First-principles data

- Cu9SnRh2 [Immm]: r²SCAN Rh–neighbour distance averaged over the 12 closest atoms 2.599 Å